Simulation summary

formula; symmetry; functional; V/N [Å3/atom]
LiAuSe; P63/mmc; DFT-PBEsol; 19.4